r2SCAN+U run on Ca₂MnRhO₆ in P2₁/m, monoclinic finished: logarithmic volume derivative of the magnetic moment = 1.26, bulk modulus −V(∂P/∂V) = 179 GPa